{"compound": "Ba2SrMg (110)", "space_group": "P4mm", "system": "thickness t = 15.0 Å", "method": "PBEsol", "work function [eV]": 2.6}